First-principles data

Compound, Symmetry, Case, Theory, Remark, Surface energy per unit area [J/m^2]
K3RhHfSb3F24, Pmm2, (112) surface, DFT-r2SCAN, may be polar, 0.18
Ir2Si, R-3m, (01-15) surface, DFT-r2SCAN, perhaps lowered by a distortion, 1.43
Bi2TiO5, "P1, no. 1", (130) face, DFT-r2SCAN, may be polar, 0.99
Sr3Ca3RhPd2, "Pnma, no. 62", (001) face, DFT-r2SCAN, -, 0.57